DFT results

InSnPS6 [R3] was studied in DFT (PBEsol), where its hole effective mass (harmonic mean over directions) equals 0.627 m0.